Ag2HfTeO6 in R3 / PBEsol / formation energy from the elements -1.5 eV atom⁻¹
Hf2Ti4NiSb in Pm, no. 6, (100) in-plane biaxial strain of -0.8% / HSE06 / average volume per atom 17 Å³/atom
ordered Ba0.25Ca0.75MgSbH in I4mm, no. 107 / HSE06 / computed smallest direct gap 0.834 eV
Ba3GeO in Pm-3m, no. 221 / PBEsol / VRH shear modulus G 26.98 GPa / Hill Young's modulus E_H 66.76 GPa / elastic stiffness coefficient c11 83.80 GPa / elastic stiffness coefficient c12 21.64 GPa / elastic stiffness coefficient c44 24.54 GPa / ν (Hill average) 0.237
Fe3Cd in Pm-3n, no. 223 / r2SCAN+rVV10 / near-Fermi-level density of states (DOS, window half-width ≈ 0.2 eV) 0.889 states/eV per atom / electron spin polarization in an energy window around E_F -64.56 % / maximum local spin moment 2.893 Bohr magnetons
Hf3Pt in Cmcm, no. 63 / optB86b-vdW / near-Fermi-level density of states (DOS, window half-width ≈ 0.2 eV) 1.122 states/eV per atom
ordered ZnS0.25Se0.75 in P3m1, no. 156 / PBEsol / bulk modulus B 68 GPa
anatase (TiO2), (001) in-plane biaxial strain of -1% / PBEsol / lowest optical-branch frequency at the BZ center (negative for an imaginary mode) 154.7 cm^-1 / mean high-frequency relative permittivity 6.672 / zero-frequency electronic refractive index (directional average) 2.583 / Δn (n_e − n_o) -0.121 [observed: unstrained TiO2 (anatase, I41/amd): electronic permittivity = 6.25 (single crystal, from square of refractive index), refractive index = 2.5 (visible light, approximate average value), size of the birefringence = 0.0732 (at 589 nm, 298 K)]
Co2AlSn2 in P-3m1, no. 164 / PBEsol (remark: without LO-TO splitting) / highest optical phonon frequency at Γ 303 cm^-1
CdZn3O4 in Cm / r2SCAN / average volume per atom 13 Å³/atom
Ag2CoSiTe4 in I-42m, no. 121, (001) in-plane biaxial strain of +1.6% / vdW-DF-cx / near-Fermi-level density of states (DOS, window half-width ≈ 0.2 eV) 0.555 states/eV per atom / electron spin polarization in an energy window around E_F -62.37 % / maximum local spin moment 2.172 Bohr magnetons
ScCo2Sn in Pm-3m, no. 221 / r2SCAN / magnetic moment per atom 0.4 μB per atom [observed: ScCo2Sn (Fm-3m): saturation moment per atom = 0.255 μB (at 4.2 or 5 K)]
RaMnSeO6 in P312, no. 149, at 6 GPa / HSE12s / magnetic moment per atom 0.3 μB per atom
TiTeSe2 in Pm, +1.2% uniaxial strain along [100] / rev-vdW-DF2 (remark: doubtful: the average over energy may be far from the value at the Fermi level itself, and can even change the other way) / near-Fermi-level density of states (DOS, window half-width ≈ 0.2 eV) 0.230 states/eV per atom
Mg2ZnO3 in I4/mmm, +0.5% biaxial strain in the (100) plane / mBJ (remark: doubtful) / hole effective mass (harmonic mean over directions) 0.992 m0
CrTi2HfC2N2 in Cm, no. 8, Cm site ordering, fraction of unlike pairs = 29% / PET-OMat-S (machine-learned potential) / formation energy from the elements -1.0 eV atom⁻¹